Computed values

tetragonal CoPd₃Cu₂ (P4/mmm), (100) surface plane, terminated by half a layer of Pd, with CoCu₂ beneath by r2SCAN meta-GGA => isotropic part of the surface stress tensor (positive for tension) 1.5 N/m
diamond (carbon), boron-boron pair (BC–BC) by HSE06 hybrid DFT => pair binding energy (energy released on pairing) for p-type limit, E_F = E_v 1.80 eV, pair binding energy (energy released on pairing) for E_F = E_v + E_g/2 -2.20 eV, pair binding energy (energy released on pairing) for n-type limit, E_F = E_c -2.28 eV, pair binding energy (energy released on pairing) for neutral defects 1.80 eV
low quartz (silicon dioxide), arsenic-arsenic pair (AsSi–AsSi) by HSE06 hybrid DFT (remark: the host may rearrange around As_Si–As_Si(-2)) => pair binding energy (energy released on pairing) for As_Si′ + As_Si′ -> (As_Si–As_Si)′′ 0.53 eV
hexagonal LaCuSn (P6₃/mmc), (0001) surface plane, La-terminated, with CuSn beneath by r2SCAN meta-GGA => WF 2.6 eV
cubic SiAs₄Se₈ (F4̄3m), (311) surface plane, As-terminated, with half a layer of Se and As beneath, from the bulk band edges by HSE06 hybrid DFT => electron affinity χ 4.2 eV
Ca2MnSbO6 (P21/m), neutral O vacancy, site 2e at 0.92 0.25 0.97, O-rich by r²SCAN+U => E_f 3.1 eV
Ti4NbBi4 (I4/m), (100) surface, ending in Bi over Ti by r2SCAN meta-GGA => surface energy per unit area 0.6 J m⁻²
tetragonal CaZn₂Si₂ (I4/mmm), (001) surface plane, terminated by half a layer of Ca, with Si beneath by r2SCAN meta-GGA => surface energy per unit area 1.0 J m⁻²